DFT results

PbSn2Te3 (Immm, orthorhombic), neutral Pb_Sn, 30-atom host supercell, chemical potentials taken from the elemental phases / AM05 (remark: doubtful: it includes the strain energy of another functional's geometry) / formation enthalpy: -0.31 eV
MgHf3Pd4 (P4/mmm, tetragonal), neutral V_Pd, 32-atom host supercell, chemical potentials taken from the elemental phases / r²SCAN / formation enthalpy: 2.25 eV
SrPd2Zn (C2/m, monoclinic), neutral Zn_i, 36-atom host supercell, chemical potentials taken from the elemental phases / r²SCAN / formation enthalpy: 2.16 eV
Si4C (C2/m, monoclinic), neutral V_Si (site 2 of 4), 30-atom supercell, Si-rich conditions / PET-MAD-S 1.6 (machine-learned potential) / formation enthalpy: 2.63 eV
Cd3ZnS4 (Amm2), neutral S vacancy (next to 2 Cd and 2 Zn), 32-atom cell, from the pure elements / PET-MAD-S 1.6 (machine-learned potential) / formation enthalpy: 3.37 eV
Ta14WMo (P4/mmm, tetragonal), neutral O_i, 32-atom host supercell, chemical potentials taken from the elemental phases / r²SCAN / formation enthalpy: -3.58 eV
SrCaHf2O6 (Imm2, orthorhombic), neutral V_O (site 1 of 3), 30-atom host supercell, chemical potentials taken from the elemental phases / HSE (remark: doubtful: it includes the strain energy of another functional's geometry) / formation enthalpy: 6.72 eV
Ag5Al7 (Pm, monoclinic), neutral V_Al (site 1 of 5), 24-atom supercell, Al-rich conditions / GGA-PBEsol / formation enthalpy: 0.74 eV